Simulation summary

- monoclinic Hf5 N7 Zr2 in C2/m, under an applied pressure of 9 GPa: r²SCAN volume 11.3 Å³/atom
- tetragonal Cd1 Mg2 O4 Zn1 in P-4m2, -1% strain applied along the [110] axis: PET-OMat-S (machine-learned potential) E_strain 0.215 meV/atom, longitudinal stress in uniaxial tension (+) or compression (−) -0.541 GPa